[r²SCAN+rVV10] C12H6N4O2S2 (P21/c): m*_DOS (electrons) = 7.6 m_0, electron effective density of states (Nc) at 300 K = 5.3e+20 per cm³, energy separation to the next conduction band = 0.00 eV, effective mass (holes) = 2.0 m_0, valence band DOS mass = 4.1 m_0, effective density of states for holes at T = 300 K = 2.1e+20 per cm³
[r²SCAN+U] F8KMoPb2 (P2/m): m*_DOS (electrons) = 1.0 m_0, electron effective density of states (Nc) at 300 K = 2.5e+19 per cm³, gap to the next-higher conduction band in the same spin channel = 0.69 eV, effective mass (holes) = 13 m_0, valence band DOS mass = 13 m_0, effective density of states for holes at T = 300 K = 1.2e+21 per cm³
[DFT-r2SCAN] O2Si (C2/c): m*_DOS (electrons) = 0.57 m_0, electron effective density of states (Nc) at 300 K = 1.1e+19 per cm³, energy separation to the next conduction band = 0.32 eV, effective mass (holes) = 3.0 m_0, valence band DOS mass = 3.8 m_0, effective density of states for holes at T = 300 K = 1.9e+20 per cm³
[r²SCAN+U] Fe5K17O16 (Cm): m*_DOS (electrons) = 0.39 m_0, electron effective density of states (Nc) at 300 K = 6.1e+18 per cm³, gap to the next-higher conduction band in the same spin channel = 0.28 eV, ΔE from CBM to opposite-spin CBM = 0.04 eV, effective mass (holes) = 22 m_0, valence band DOS mass = 10 m_0
[DFT-r2SCAN] Rb3Np(PO4)2 (C2/m): m*_DOS (electrons) = 6.4 m_0, electron effective density of states (Nc) at 300 K = 4e+20 per cm³, gap to the next-higher conduction band in the same spin channel = 0.19 eV, ΔE from CBM to opposite-spin CBM = 0.36 eV, effective mass (holes) = 11 m_0, valence band DOS mass = 11 m_0
[DFT-r2SCAN] tetragonal Na3PS4 (P-421c): m*_DOS (electrons) = 0.63 m_0, electron effective density of states (Nc) at 300 K = 1.3e+19 per cm³, energy separation to the next conduction band = 0.98 eV, effective mass (holes) = 1.4 m_0, valence band DOS mass = 2.3 m_0, effective density of states for holes at T = 300 K = 8.6e+19 per cm³
[r²SCAN+rVV10] Ba3Ge4P6 (P21/m): m*_DOS (electrons) = 1.1 m_0, electron effective density of states (Nc) at 300 K = 3e+19 per cm³, energy separation to the next conduction band = 0.00 eV, effective mass (holes) = 0.66 m_0, valence band DOS mass = 0.65 m_0, effective density of states for holes at T = 300 K = 1.3e+19 per cm³
[r²SCAN+rVV10] C8H5NO6 (C2/c): m*_DOS (electrons) = 15 m_0, electron effective density of states (Nc) at 300 K = 1.4e+21 per cm³, energy separation to the next conduction band = 0.00 eV, effective mass (holes) = 7.9 m_0, valence band DOS mass = 10 m_0, effective density of states for holes at T = 300 K = 8.3e+20 per cm³
[DFT-r2SCAN] GaPaSnO6 (P-31c): m*_DOS (electrons) = 29 m_0, electron effective density of states (Nc) at 300 K = 3.9e+21 per cm³, energy separation to the next conduction band = 0.00 eV, effective mass (holes) = 1.7 m_0, valence band DOS mass = 7.2 m_0, effective density of states for holes at T = 300 K = 4.8e+20 per cm³
[r²SCAN+rVV10] LiS4SbTl2 (I-4): m*_DOS (electrons) = 1.9 m_0, electron effective density of states (Nc) at 300 K = 6.8e+19 per cm³, energy separation to the next conduction band = 0.98 eV, effective mass (holes) = 0.77 m_0, valence band DOS mass = 1.1 m_0, effective density of states for holes at T = 300 K = 3.1e+19 per cm³
[r²SCAN+rVV10] Ag5BiTe4 (Pmmn): m*_DOS (electrons) = 0.32 m_0, electron effective density of states (Nc) at 300 K = 4.5e+18 per cm³, energy separation to the next conduction band = 0.68 eV, effective mass (holes) = 0.16 m_0, valence band DOS mass = 1.0 m_0, effective density of states for holes at T = 300 K = 2.5e+19 per cm³
[r²SCAN+rVV10] AgBa3S6U (R-3c): m*_DOS (electrons) = 3.1 m_0, electron effective density of states (Nc) at 300 K = 1.4e+20 per cm³, gap to the next-higher conduction band in the same spin channel = 0.04 eV, valence band DOS mass = 21 m_0, effective density of states for holes at T = 300 K = 2.4e+21 per cm³, energy separation to the next valence band of the same spin = 0.00 eV